Crystal & Space group & Case & Method & Result & observed \\
\hline
Ga2SeS & P-3m1 & - & PBE+D3(BJ) & lattice constant a 3.681 Å; lattice constant c 15.69 Å; density 4.517 g/cm³; mean distance to the nearest neighbour 2.408 Å & - \\
cadmium metagermanate & R-3c & -2% (0001) biaxial strain & GGA-PBEsol & lattice constant a 5.173 Å; lattice constant c 13.12 Å; density 7.637 g/cm³; mean distance to the nearest neighbour 1.951 Å; shortest distance from O to its first shell of neighbours 1.900 Å; longest distance from O to its first shell of neighbours 1.900 Å & unstrained CdGeO3 (diopside type, C2/c): density 5.7 g/cm³ (direct density measurement) \\
InGaSeTe & R3m & +1.2% biaxial strain in the (0001) plane & PBE+D3(BJ) & lattice constant a 4.108 Å; lattice constant c 24.64 Å; density 5.411 g/cm³; mean distance to the nearest neighbour 2.655 Å; shortest distance from Ga to its first shell of neighbours 2.624 Å; longest distance from Ga to its first shell of neighbours 2.689 Å & - \\
SnGe2Si & Cm & -3% uniaxial strain parallel to [100] & GGA-PBE & lattice constant a 13.42 Å; lattice constant b 4.195 Å; lattice constant c 7.300 Å; density 4.785 g/cm³; mean distance to the nearest neighbour 2.483 Å; shortest distance from Si to its first shell of neighbours 2.404 Å & - \\
carbon & R-3 & - & GGA-PBEsol & lattice constant a 6.318 Å; lattice constant c 3.846 Å; density 3.600 g/cm³; mean distance to the nearest neighbour 1.494 Å & C (pyrolytic carbon): density 2.21 g/cm³ \\
HfN & F-43m & - & GGA-PBEsol & lattice constant a 4.867 Å; density 11.09 g/cm³; mean distance to the nearest neighbour 2.108 Å & HfN (Fm-3m): density 13840 kg/m³ \\
PtNi3GeSi3 & Pm & +0.8% (001) biaxial strain & GGA-PBE & lattice constant a 5.382 Å; lattice constant b 3.483 Å; lattice constant c 5.783 Å; density 8.090 g/cm³; mean distance to the nearest neighbour 2.347 Å; shortest distance from Si to its first shell of neighbours 2.338 Å & - \\
HfZrNb2N4 & P2/m & +1.6% (001) biaxial strain & GGA-PBEsol & lattice constant a 5.524 Å; lattice constant b 3.201 Å; lattice constant c 5.394 Å; density 9.486 g/cm³; mean distance to the nearest neighbour 2.229 Å; shortest distance from Hf to its first shell of neighbours 2.220 Å & - \\
Ge2SnSiN4 & I-4 & - & r²SCAN & lattice constant a 5.123 Å; lattice constant c 8.524 Å; density 5.167 g/cm³; mean distance to the nearest neighbour 1.939 Å & - \\
Pb2ZrNbO6 & P4mm & -1.2% (001) biaxial strain & r²SCAN & lattice constant a 5.732 Å; lattice constant c 4.291 Å; density 8.179 g/cm³; mean distance to the nearest neighbour 2.081 Å; shortest distance from Pb to its first shell of neighbours 2.538 Å; longest distance from Pb to its first shell of neighbours 2.538 Å & - \\
Sn5S2Se2Te & Imm2 & +1.5% (010) biaxial strain & GGA-PBEsol & lattice constant a 4.253 Å; lattice constant b 5.951 Å; lattice constant c 21.31 Å; density 5.810 g/cm³; mean distance to the nearest neighbour 2.883 Å; shortest distance from Sn to its first shell of neighbours 2.810 Å & - \\
CdZn4Te5 & I-4m2 & +0.5% biaxial strain in the (001) plane & GGA-PBE & lattice constant a 4.453 Å; lattice constant c 31.21 Å; density 5.431 g/cm³; mean distance to the nearest neighbour 2.704 Å; shortest distance from Te to its first shell of neighbours 2.685 Å; longest distance from Te to its first shell of neighbours 2.840 Å & - \\